Calculated properties

r2SCAN+rVV10 gives the reaction B-O-H* + ZrCl4 → B-O-ZrCl3* + HCl (next cycle's ligand exchange; following O-H* + BCl3 → O-BCl2* + HCl and then O-BCl2* + H2O → O-BCl(OH)* + HCl and then O-BCl(OH)* + H2O → O-B(OH)2* + HCl; the grafted B is bonded to one O of the surface) on α-cristobalite SiO2(101) surface with 4.9 single silanol groups/nm² (calculated in a cell of 1.63 square nanometers) (remark: this method missed its lab check on barriers) a barrier height ΔE‡ referenced to the adsorbed reactant state of 0.75 eV, a barrier height measured from the separated reactants of -0.39 eV, an activation barrier for the reverse reaction, starting from the adsorbed products of 0.27 eV and an overall energy barrier including desorption (largest rise from any state to a subsequent one) of 1.09 eV.